Calculations on LaRhPd4 [Cmmm, orthorhombic] with r2SCAN yield a permittivity at 633 nm (ε1) of -5.3 and a permittivity at 633 nm (ε2) of 22.
Calculations on Bi3In5S12 [C2/m] with r2SCAN yield an electron mass (along b) of 0.41 m_e, an electron mass (at 7° from c) of 1.6 m_e and an electron mass (at 7° from the normal to the bc plane) of 5.2 m_e.
Calculations on Zr3Fe2Co [Cmmm, orthorhombic] with r2SCAN yield a net moment of 0.3 μB per atom.
With r2SCAN, we obtain for SrMgPdZn [R3m, rhombohedral] a shear modulus of 17.7 GPa, a Young's modulus of 46.9 GPa, a Poisson ratio of 0.32, a density of 4.81 g/cm³, a hydrostatic bulk modulus of 41.7 GPa and a universal anisotropy index of 0.66.
Calculations on Ca3AgAl8 [R3m, rhombohedral] with r2SCAN yield an interband ε2 (3 eV) of 12 and an interband ε2 (5 eV) of 4.5.
Calculations on LaAu3(CN)6·3H2O [P6_3/mcm, hexagonal] with r2SCAN+rVV10 yield a mean Bader charge (La) of 2.36 e, a mean Bader charge (Au) of 0.34 e, a mean Bader charge (C) of 0.91 e, a mean Bader charge (O) of -1.25 e, a mean Bader charge (N) of -1.48 e and a mean Bader charge (H) of 0.63 e.
With r2SCAN, we obtain for PaTiO4 [P2/c, monoclinic] a Neel temperature of 52 K, a mean field temperature of 77 K, a Curie Weiss temperature of 17 K, a magnon bandwidth of 54 meV, a fastest magnon speed of 12 km/s and a slowest magnon speed of 5.4 km/s.
With r2SCAN, we obtain for Na2CN2 [C2/m, monoclinic] a shear modulus of 24.0 GPa, a Young's modulus of 61.5 GPa, a Poisson ratio of 0.28, a density of 2.24 g/cm³, a hydrostatic bulk modulus of 45.4 GPa and a universal anisotropy index of 2.1.
Calculations on RaRuCl6 [C2/c, monoclinic] with r2SCAN+rVV10 yield a net moment of 0.0 μB per atom.
Calculations on TlMg2InCl6 [C2/c] with r2SCAN+rVV10 yield a field gradient Vzz (In) of 1.68 ×10²¹ V/m², a field gradient's asymmetry (In) of 0.55, a quadrupole coupling size (In) of 31.3 MHz and a highest NQR line (In) of 5.08 MHz.
Calculations on 1T-MnSe2 [P-3m1, trigonal] with r2SCAN+rVV10 yield an elastic constant (C11) of 109 GPa, an elastic constant (C12) of 27.8 GPa, an elastic constant (C13) of 24.2 GPa, an elastic constant (C33) of 35.7 GPa, an elastic constant (C44) of 12.6 GPa and an elastic constant (C14) of -6.2 GPa.
With r2SCAN+U, we obtain for PbVO3 [P4mm, tetragonal] a net moment of 0.0 μB per atom.